{"compound": "PdCs2H4", "space_group": "No. 139", "method": "SevenNet-l3i5 (machine-learned potential)", "volume [Å³ per atom]": 26.5}